Calculated properties

With r²SCAN, we obtain for Cu2ScZn9 [I41/amd] a volume of 14.3 Å³ per atom.
Calculations on CMg2Y4 [Cmmm] with r²SCAN yield an electrons per atom (filled shells, Y 4d) of 2.2, a band centre from the Fermi level (filled shells, Y 4d) of -1.34 eV, an electrons per atom (filled shells, C 2p) of 3.4 and a band centre from the Fermi level (filled shells, C 2p) of -2.29 eV.
With HSE, we obtain for O4Rb2Tc [Pnma] a calculated band gap of 1.53 eV.
Calculations on AgBr6CuNa2 [P1] with r2SCAN+rVV10 yield a net moment of 0.00 μB per atom.
With r2SCAN+rVV10, we obtain for Cl4GaSb2Te2 [P-1] a nearest neighbours (Ga–Cl) of 2.17 Å and a nearest neighbours (Sb–Te) of 2.82 Å.
With r²SCAN, we obtain for ThO2 (thorium dioxide) [Fm-3m] a mean electron mass of 2.00 electron masses.
With r2SCAN+U, we obtain for Co5O8Sb [C2/c] a bulk over shear modulus of 2.67, a longitudinal sound speed of 6.52 km/s, a transverse sound speed of 3.26 km/s, a mean sound speed of 3.66 km/s, a Debye temperature of 488 K and a minimum lattice thermal conductivity of 1.5 W/(m K).
With r²SCAN, we obtain for MgTiNiCu [F-43m] a reflectance (450 nm) of 42 %, a reflectance (550 nm) of 57 %, a reflectance (633 nm) of 51 % and a reflectance (650 nm) of 50 %.